[r2SCAN+rVV10] single Pt atom adsorbed on Cu(111) at a biaxial strain of −1.5%: distance to the nearest Cu atom (at its lowest site) = 2.40 Å, height above the clean surface's outermost atom (at its lowest site) = 1.86 Å, Bader charge (at its lowest site) = -0.47 e, magnitude of its Hirshfeld spin moment (at its lowest site) = 0.00 μB